DFT results

According to r²SCAN, Hf6CoRh5 (Cmmm) has a size of the spin moment per cobalt atom with spin-orbit interaction included of 1.63 μB.
At the r²SCAN+rVV10 level, U2S3I2 (C2/m, monoclinic) shows a size of the spin moment per uranium atom with spin-orbit interaction included of 1.79 μB and a total spin moment (SOC included) of 3.79 μB per formula unit.